Q: What does harmonic transition-state theory on r2SCAN+rVV10//rev-vdW-DF2 give for Rh(CH2CHCH2)3* + O* → Rh(CH2CHCH2)2(CH2CHCH)* + OH* on Rh(111) (remark: the same calculation in rev-vdW-DF2 missed its lab check on barriers; a lower path, on which other bonds change too, may exist; the slab's lower magnetic state isn't used)?
A: The log10 of the forward rate constant in s⁻¹ (200 °C, per site at unit coverages) is 6.0, the log10 of the forward rate constant in s⁻¹ (300 °C, per site at unit coverages) is 7.2, the log10 of the forward rate constant in s⁻¹ (400 °C, per site at unit coverages) is 8.1 and the log10 of the backward rate constant in s⁻¹ (300 °C, per site at unit coverages) is -13.4.

Q: What does harmonic transition-state theory on optB88-vdW//rev-vdW-DF2 give for the surface reaction CHCHCCH_ads → C2H2_ads + CHC_ads over Mo(110) (remark: the same calculation in rev-vdW-DF2 missed its lab check on barriers)?
A: The log10 of the forward rate constant in s⁻¹ (200 °C) is 8.4, the log10 of the forward rate constant in s⁻¹ (300 °C) is 9.2, the log10 of the forward rate constant in s⁻¹ (400 °C) is 9.8 and the log10 of the backward rate constant in s⁻¹ (300 °C, per site at unit coverages) is 0.6.

Task: estimate the harmonic transition-state theory on rev-vdW-DF2 result for the reaction Ru(OH)* + H* → Ru* + H2O* on Ru/Si-terminated CsCl-type RuSi(110) (remark: this method missed its lab check on barriers; the saddle is only one stage's, and another may be higher; DFT didn't follow the whole path).
Answer: log10 of the forward rate constant in s⁻¹ (200 °C, per site at unit coverages) 2.0, log10 of the forward rate constant in s⁻¹ (300 °C, per site at unit coverages) 3.8, log10 of the forward rate constant in s⁻¹ (400 °C, per site at unit coverages) 5.1 and log10 of the backward rate constant in s⁻¹ (300 °C, per site at unit coverages) 9.4

Task: estimate the harmonic transition-state theory on optB88-vdW//rev-vdW-DF2 result for CHC(ads) → C2(ads) + H(ads) on CoSi2(110) with mixed Co/Si termination (remark: the same calculation in rev-vdW-DF2 missed its lab check on barriers).
Answer: log10 of the forward rate constant in s⁻¹ (200 °C) 0.6, log10 of the forward rate constant in s⁻¹ (300 °C) 2.9, log10 of the forward rate constant in s⁻¹ (400 °C) 4.4 and log10 of the backward rate constant in s⁻¹ (300 °C, per site at unit coverages) 5.7

Task: estimate the harmonic transition-state theory on optB88-vdW//rev-vdW-DF2 result for CH2NH(ads) → CHNH(ads) + H(ads) on NiSi(010) (Ni/Si termination, b < a < c) (remark: the same calculation in rev-vdW-DF2 missed its lab check on barriers).
Answer: log10 of the forward rate constant in s⁻¹ (200 °C) 3.5, log10 of the forward rate constant in s⁻¹ (300 °C) 5.3, log10 of the forward rate constant in s⁻¹ (400 °C) 6.6, log10 of the backward rate constant in s⁻¹ (300 °C, per site at unit coverages) 6.6 and log10 of the reaction probability per collision from the gas (300 °C) 0.0

Q: What does harmonic transition-state theory on optB88-vdW//rev-vdW-DF2 give for the reaction Ru(EtCp)2* + O* → Ru(EtCp)* + cyclo[C(CH2CH3)(O)CHCHCHCH]* on Ru(10-15) (remark: the same calculation in rev-vdW-DF2 missed its lab check on barriers; a much lower path may exist; only an estimate, as no saddle converged)?
A: The log10 of the forward rate constant in s⁻¹ (200 °C, per site at unit coverages) is -2.7, the log10 of the forward rate constant in s⁻¹ (300 °C, per site at unit coverages) is -0.2, the log10 of the forward rate constant in s⁻¹ (400 °C, per site at unit coverages) is 1.6 and the log10 of the backward rate constant in s⁻¹ (300 °C, per site at unit coverages) is -6.8.

Q: What does harmonic transition-state theory on rev-vdW-DF2 give for CH3OH* → CH2OH* + H* on Ir(111) precovered with 13.6 F/nm² (periodic surface cell of 1.03 square nanometres) (remark: this method missed its lab check on clean surfaces' barriers)?
A: The log10 of the forward rate constant in s⁻¹ (200 °C) is 6.3, the log10 of the forward rate constant in s⁻¹ (300 °C) is 7.3, the log10 of the forward rate constant in s⁻¹ (400 °C) is 8.1 and the log10 of the backward rate constant in s⁻¹ (300 °C, per site at unit coverages) is 7.4.

Task: estimate the harmonic transition-state theory on optB88-vdW//rev-vdW-DF2 result for the reaction Ta(CH3C(CH2)(CH3)N)* → Ta* + CH3C(CH2)(CH3)N* on N-terminated ε-TaN(10-11) (remark: the same calculation in rev-vdW-DF2 missed its lab check on barriers).
Answer: log10 of the forward rate constant in s⁻¹ (200 °C) 1.1, log10 of the forward rate constant in s⁻¹ (300 °C) 3.1, log10 of the forward rate constant in s⁻¹ (400 °C) 4.6 and log10 of the backward rate constant in s⁻¹ (300 °C, per site at unit coverages) 9.0

Q: What does harmonic transition-state theory on RPBE//rev-vdW-DF2 give for the reaction Al(dmap)(CH3)2* → Al(dmap)(CH3)* + CH3* on Al-terminated θ-CuAl2(001) (dmap: 1-dimethylamino-2-propoxide)?
A: The log10 of the forward rate constant in s⁻¹ (200 °C) is 7.1, the log10 of the forward rate constant in s⁻¹ (300 °C) is 8.0, the log10 of the forward rate constant in s⁻¹ (400 °C) is 8.6, the log10 of the backward rate constant in s⁻¹ (300 °C, per site at unit coverages) is 3.2 and the log10 of the reaction probability per collision from the gas (300 °C) is -9.6.

Task: estimate the harmonic transition-state theory on r2SCAN+rVV10//rev-vdW-DF2 result for AlHI* → AlI* + H* on the Al-terminated Al3Ti(110) surface (remark: the same calculation in rev-vdW-DF2 missed its lab check on barriers).
Answer: log10 of the forward rate constant in s⁻¹ (200 °C) 9.3, log10 of the forward rate constant in s⁻¹ (300 °C) 10.1, log10 of the forward rate constant in s⁻¹ (400 °C) 10.6 and log10 of the backward rate constant in s⁻¹ (300 °C, per site at unit coverages) 10.4

Q: What does harmonic transition-state theory on optB88-vdW//rev-vdW-DF2 give for the reaction C2H4* → CH2CH* + H* on Al/Rh-terminated RhAl(110) (remark: the same calculation in rev-vdW-DF2 missed its lab check on barriers)?
A: The log10 of the forward rate constant in s⁻¹ (200 °C) is 5.0, the log10 of the forward rate constant in s⁻¹ (300 °C) is 6.3, the log10 of the forward rate constant in s⁻¹ (400 °C) is 7.2, the log10 of the backward rate constant in s⁻¹ (300 °C, per site at unit coverages) is 8.8 and the log10 of the reaction probability per collision from the gas (300 °C) is -1.3.

Task: estimate the harmonic transition-state theory on rev-vdW-DF2 result for the reaction BN* → B* + N* on Al-terminated RuAl(100) (remark: this method missed its lab check on barriers).
Answer: log10 of the forward rate constant in s⁻¹ (200 °C) -10.8, log10 of the forward rate constant in s⁻¹ (300 °C) -6.8, log10 of the forward rate constant in s⁻¹ (400 °C) -3.9 and log10 of the backward rate constant in s⁻¹ (300 °C, per site at unit coverages) 5.8

Q: What does harmonic transition-state theory on optB88-vdW//rev-vdW-DF2 give for Si3H8* → SiH3SiH2SiH2* + H* on the Si-terminated Mo3Si(110) surface (remark: the same calculation in rev-vdW-DF2 missed its lab check on barriers; it probably has a faster way to split)?
A: The log10 of the forward rate constant in s⁻¹ (200 °C) is 12.0, the log10 of the forward rate constant in s⁻¹ (300 °C) is 12.2, the log10 of the forward rate constant in s⁻¹ (400 °C) is 12.4 and the log10 of the reaction probability per collision from the gas (300 °C) is 0.0.

Q: What does harmonic transition-state theory on rev-vdW-DF2 give for CH3CHO* ⟶ CH3CO* + H* at the Si-terminated (011) facet of IrSi (lattice constants b < a < c) (remark: this method missed its lab check on barriers)?
A: The log10 of the forward rate constant in s⁻¹ (200 °C) is 8.4, the log10 of the forward rate constant in s⁻¹ (300 °C) is 9.2, the log10 of the forward rate constant in s⁻¹ (400 °C) is 9.8, the log10 of the backward rate constant in s⁻¹ (300 °C, per site at unit coverages) is 6.9 and the log10 of the reaction probability per collision from the gas (300 °C) is 0.0.

Task: estimate the harmonic transition-state theory on rev-vdW-DF2 result for Cl loss from SiCl2F2* to give SiClF2* and Cl* on Si-terminated C49-TiSi2(021) (a axis shortest, b axis longest) (remark: this method missed its lab check on barriers; the saddle is mainly another motion than the bond's breaking).
Answer: log10 of the forward rate constant in s⁻¹ (200 °C) 6.9, log10 of the forward rate constant in s⁻¹ (300 °C) 7.8, log10 of the forward rate constant in s⁻¹ (400 °C) 8.4, log10 of the backward rate constant in s⁻¹ (300 °C, per site at unit coverages) -1.6 and log10 of the reaction probability per collision from the gas (300 °C) -6.1

Task: estimate the harmonic transition-state theory on RPBE//rev-vdW-DF2 result for the reaction CH3CHCH* → CH2CHCH* + H* on N/Ti-terminated TiN(100).
Answer: log10 of the forward rate constant in s⁻¹ (200 °C) -3.0, log10 of the forward rate constant in s⁻¹ (300 °C) -0.4, log10 of the forward rate constant in s⁻¹ (400 °C) 1.4 and log10 of the backward rate constant in s⁻¹ (300 °C, per site at unit coverages) 7.8

Task: estimate the harmonic transition-state theory on rev-vdW-DF2 result for the reaction (Cp)* → cyclo[CCHCHCHCH]* + H* on Ni-terminated δ-Ni2Si(100) (axes b < a < c) (remark: this method missed its lab check on barriers).
Answer: log10 of the forward rate constant in s⁻¹ (200 °C) 2.6, log10 of the forward rate constant in s⁻¹ (300 °C) 4.3, log10 of the forward rate constant in s⁻¹ (400 °C) 5.6 and log10 of the backward rate constant in s⁻¹ (300 °C, per site at unit coverages) 9.8

Task: estimate the harmonic transition-state theory on RPBE//rev-vdW-DF2 result for the reaction CHNH* → HCN* + H* on Si-terminated ZrSi2(021) (axes c < a < b).
Answer: log10 of the forward rate constant in s⁻¹ (200 °C) 0.9, log10 of the forward rate constant in s⁻¹ (300 °C) 3.0, log10 of the forward rate constant in s⁻¹ (400 °C) 4.4 and log10 of the backward rate constant in s⁻¹ (300 °C, per site at unit coverages) 3.7

Q: What does harmonic transition-state theory on rev-vdW-DF2 give for *Si3H8 → *SiH3SiH2SiH2 + *H on t-MoSi2(112) (tetragonal phase, Si-terminated) (remark: this method missed its lab check on barriers)?
A: The log10 of the forward rate constant in s⁻¹ (200 °C) is 9.2, the log10 of the forward rate constant in s⁻¹ (300 °C) is 9.6, the log10 of the forward rate constant in s⁻¹ (400 °C) is 9.9, the log10 of the backward rate constant in s⁻¹ (300 °C, per site at unit coverages) is 0.3 and the log10 of the reaction probability per collision from the gas (300 °C) is -2.4.

Q: What does harmonic transition-state theory on rev-vdW-DF2 give for the elementary step TaHF4(ads) + H(ads) → TaF4(ads) + H2(ads) on the Al-terminated (110) surface of Al3Ta (remark: this method missed its lab check on barriers)?
A: The log10 of the forward rate constant in s⁻¹ (200 °C, per site at unit coverages) is 5.7, the log10 of the forward rate constant in s⁻¹ (300 °C, per site at unit coverages) is 7.0, the log10 of the forward rate constant in s⁻¹ (400 °C, per site at unit coverages) is 7.9 and the log10 of the backward rate constant in s⁻¹ (300 °C, per site at unit coverages) is 4.1.

Q: What does harmonic transition-state theory on optB88-vdW//rev-vdW-DF2 give for SiCl2OCH3* → SiClOCH3* + Cl* on the Si-terminated TaSi2(10-12) surface (remark: the same calculation in rev-vdW-DF2 missed its lab check on barriers; the surface itself rearranges)?
A: The log10 of the forward rate constant in s⁻¹ (200 °C) is 7.4, the log10 of the forward rate constant in s⁻¹ (300 °C) is 8.1, the log10 of the forward rate constant in s⁻¹ (400 °C) is 8.6 and the log10 of the backward rate constant in s⁻¹ (300 °C, per site at unit coverages) is 9.8.

Task: estimate the harmonic transition-state theory on rev-vdW-DF2 result for the step in which surface-bound Al(N(CH3)2)2 and TiBr4 react to leave Al(N(CH3)2)2Br and TiBr3 bound to the aluminum-terminated (110) face of gamma-TiAl (remark: this method missed its lab check on barriers; the program warned about an electronic state; close to its periodic image, so may depend on the cell's size; a lower minimum lies just before the saddle).
Answer: log10 of the forward rate constant in s⁻¹ (200 °C, per site at unit coverages) 9.8, log10 of the forward rate constant in s⁻¹ (300 °C, per site at unit coverages) 10.3 and log10 of the forward rate constant in s⁻¹ (400 °C, per site at unit coverages) 10.6

Q: What does harmonic transition-state theory on optB88-vdW//rev-vdW-DF2 give for the reaction Co(tmeda)Cl* + Al(CH3)2Cl2* → Co(tmeda)(CH3)Cl* + Al(CH3)Cl2* on Al/Co-terminated CoAl(110) (tmeda: tetramethylethylenediamine) (remark: the same calculation in rev-vdW-DF2 missed its lab check on barriers; a bond is so stretched that an adsorbate may be little more than its pieces; a pose with a barely broken bond is lower; the barrier may be far too high, as the path may not begin at the reactant's lowest pose; only an estimate, as no saddle converged)?
A: The log10 of the forward rate constant in s⁻¹ (200 °C, per site at unit coverages) is -17.7, the log10 of the forward rate constant in s⁻¹ (300 °C, per site at unit coverages) is -12.6 and the log10 of the forward rate constant in s⁻¹ (400 °C, per site at unit coverages) is -9.0.

Task: estimate the harmonic transition-state theory on RPBE//rev-vdW-DF2 result for the reaction SiH2I2(a) → SiH2I(a) + I(a) on RhSi(011) in the MnP structure with Si termination (axes b < a < c) (remark: it probably has a faster way to split; the reactant is unbound in this method, so this means little).
Answer: log10 of the forward rate constant in s⁻¹ (200 °C) 6.1, log10 of the forward rate constant in s⁻¹ (300 °C) 7.3 and log10 of the forward rate constant in s⁻¹ (400 °C) 8.1